First-principles data

Formula	Space group	System	Theory	Result
RbBeI3	C2/m	(001) surface, 18.0 Å film	MS1	conduction band minimum below the vacuum level 1.18 eV
HfZr2Ru3Ge2Si	Amm2	-	HISS	near-Fermi-level density of states (DOS, window half-width ≈ 0.4 eV) 0.296 states/eV per atom